DFT results

transition-state theory on r2SCAN+rVV10 gives the reaction Mo(cht)(CO)3 → C10H7MoO3* + H* (by C-H scission, on the surface's metal atoms; Mo(cht)(CO)3 = tricarbonyl(cycloheptatriene)molybdenum) at a full inhibitor layer of pyridine (bound by pyridine → C5H4N* + ½ H2; 4.5 per nm²) on bare (100) face of TiN (1.78 nm² cell, gas at 10 Pa) (remark: not checked against measurements; a higher saddle may lie on the way; other bonds change too; with estimated vibrations) a log kb (base 10, backward reaction, s⁻¹) at 250 °C of -2.2.